Calculated properties

tetragonal Al3NiRu (I4mm) by PBEsol → min. optical phonon freq. at Γ (imag. as negative) 155.7 cm-1
Ta3NbC4 (P4/mmm) by PBE → min. optical phonon freq. at Γ (imag. as negative) 115.2 cm-1